Simulation summary

Formula & Symmetry & System & Method & Remark & Result \\
\hline
cubic InSb & #216 & antimony replacing indium at the intrinsic stacking fault on the (111) plane, charge state 0, relative to its bulk site & PBEsol on rescaled r2SCAN geometries (VASP) & not checked against measurements; the reference site may not be converged & site energy at 0.5 Å from the fault center toward the cation face (hexagonal stacking) -0.063 eV; segregation energy E$_{seg}$ (negative if favourable) in locally hexagonal stacking, 3.3 Å from the fault centre on the anion-face side -0.026 eV \\
Si(110) surface with its remaining dangling bonds terminated by H & - & reaction I* + H* → HI(g) (recombinative desorption) at two bonded surface atoms (Si-I and Si-H), A = 1.25 nm² per surface cell & r2SCAN+rVV10 & other bonds change too & ZPE correction to the reaction energy, with separated products as the final state -0.10 eV \\
amorphous gallium-zinc oxide (1:2 Ga:Zn) & - & Zn atom (bonded to 4 O at 1.88 to 2.01 Å), non-defective cell, melt-quench realization 1 & r2SCAN with semicore states & such values missed their lab check; a learned potential made the glass & ⁶⁷Zn C_Q -21.5 MHz \\
methyl-functionalized amorphous SiO$_2$ (model of SiOCH) with 2.8 Si-CH$_3$/nm² and 1.4 OH/nm² & - & bis(ethylbenzene)molybdenum adsorbed, A = 1.45 nm² per cell & rev-vdW-DF2//r2SCAN+rVV10 & not checked against measurements; one patch of a glass that a learned potential made; the slab may have a lower form & E$_{ads}$ of the molecule (negative = bound) -0.80 eV \\
F on O's site in amorphous InGaZnO4 (cooled at 3 K/ps) & - & at an O site originally bonded to Ga at 1.87 Å, Zn at 2.06 Å, In at 2.12 Å, Fermi level at the conduction band minimum, against ½F2 and ½O2 & DFT-HSE06 & a learned potential made the glass; not checked against measurements; one site in one model; includes a lasting rearrangement of the glass & E^f (q = +1) -1.13 eV \\
Cu_ad on free-standing ML h-BN & - & - & r2SCAN+rVV10 & such values missed their lab check & (+/0) donor level above the valence band 0.71 eV; ε(+1/0) vs. vacuum -5.33 eV; (0/-) acceptor level above the valence band 4.08 eV; ε(0/-1) vs. vacuum -1.96 eV \\
wurtzite Al$_{0.67}$Sc$_{0.33}$N alloyed with Zn and Ti at 4.17% and 4.17% of the cation sites, respectively & - & stress-free, single Al$_{28}$Sc$_{16}$Ti$_2$Zn$_2$N$_{48}$ special quasirandom structure, collective polarization reversal through the hexagonal-BN-like intermediate & DFT (LDA) & not checked against measurements & energy of the switched state relative to the initial state, with the dopant sites unchanged 6.9 meV per formula unit; spontaneous polarization P$_s$ (half the switched charge along c) 104.6 μC/cm² \\
an O vacancy near the interface of SiO2 on the polar faces of 4H-SiC (model 3) & - & 1.7 Å into the amorphous SiO2 from interface 2, the C face, (000-1), of 4H-SiC against SiO2, at a site bonded to 2 Si & HISS & one site in one model; shallow levels aren't counted & energetically favored charge state across the whole 4H-SiC bandgap 0.00 e \\
WHBr(a) → WBr(a) + H(a) on the W(110) facet & - & - & optB88-vdW//rev-vdW-DF2 & the same calculation in rev-vdW-DF2 missed its lab check & E$_{TS}$ − E$_{IS}$, with the adsorbed reactant as initial state 0.62 eV \\
N(CH$_3$)$_2$ adsorbed on Hf/N-terminated HfN(100) & - & in-plane cell area 1.03 nm² & r2SCAN+rVV10//rev-vdW-DF2 & not checked against measurements; the program warned about an electronic state & mean energy of formation per adspecies at a surface density of 1.0 nm⁻², relative to CH$_4$(g), NH$_3$(g) and H$_2$(g) 0.60 eV; mean energy of formation per adspecies at a surface density of 1.9 nm⁻², relative to CH$_4$(g), NH$_3$(g) and H$_2$(g) 0.55 eV; mean energy of formation per adspecies at a surface density of 2.9 nm⁻², relative to CH$_4$(g), NH$_3$(g) and H$_2$(g) 0.51 eV; mean energy of formation per adspecies at a surface density of 3.9 nm⁻², relative to CH$_4$(g), NH$_3$(g) and H$_2$(g) 0.49 eV; mean energy of formation per adspecies at a surface density of 4.9 nm⁻², relative to CH$_4$(g), NH$_3$(g) and H$_2$(g) 0.51 eV; mean energy of formation per adspecies at a surface density of 5.8 nm⁻², relative to CH$_4$(g), NH$_3$(g) and H$_2$(g) 0.82 eV \\
gaseous AsH3 & - & name: arsine & binary-encounter-Bethe (BEB) theory on Hartree-Fock orbitals with an ωB97M-V threshold & not checked against measurements & electron-impact TICS at 100 eV 4.78 Å²; electron-impact TICS at 200 eV 3.49 Å²; electron-impact TICS at 500 eV 1.91 Å²; electron-impact TICS at 1000 eV 1.13 Å² \\
gaseous SrI & - & name: strontium monoiodide & r2SCAN-D4//ωB97X-D3(BJ) & not checked against measurements; the neutral has a lower form & IE_v 5.48 eV; adiabatic ionization potential 5.52 eV; adiabatic electron affinity 1.11 eV \\